Computed values

crystal & symmetry & method & result & experimental value \\
\hline
BIBO & C2, #5 & r2SCAN+rVV10 & volumetric mass density 5.18 g/cc; signed distance to the hull of all other phases (positive above) 37 meV/atom; cohesive energy per atom 6.19 eV per atom & density 4.9 g/cm³ \\
LuTeBr & P4/mmm, #123 & HSE & calculated E_g 1.13 eV & - \\
AlMoSCl₄ & P4/n, #85 & r2SCAN+U+rVV10 & calculated E_g 1.42 eV & - \\
ScNbCo₄ & F4̄3m, #216 & GGA-PBEsol & formation energy from the elements -0.26 eV per atom & - \\
Ni₃Pt₄O₈ & P1̄, #2 & r2SCAN+U & volumetric mass density 10.61 g/cc; signed distance to the hull of all other phases (positive above) 102 meV/atom; N(E_F) 0.12 per eV per atom & - \\
OsO₂F & P2₁/c, #14 & r2SCAN+rVV10 & mean atomic volume 11.3 Å³/atom & - \\
LaMn2Ge2 & I4/mmm & GGA-PBEsol & volumetric mass density 7.49 g/cc; N(E_F) 0.63 per eV per atom & - \\
LiFeSiO₄ & Pc, #7 & r2SCAN+U+rVV10 & mean atomic volume 11.9 Å³/atom & - \\